HSE06 gives 2H-silicon carbide (-4.5% [0001] uniaxial strain, lateral dimensions fixed) a calculated lowest direct bandgap of 4.822 eV. Experimentally, unstrained SiC (cubic, F-43m) has a smallest direct gap of 6.0 eV (300 K).
SevenNet-l3i5 (machine-learned potential) predicts that Mg3HgS4 (space group Cmmm) (+3.6% shear strain between [100] and [010]) has a strain energy of 2.746 meV per atom and a shear component of the stress tensor of 1.281 GPa.